Calculated properties

* orthorhombic NaV₃NbO₉ (space group Pmn2₁): PBE+U maximum local spin moment 1.060 μ_B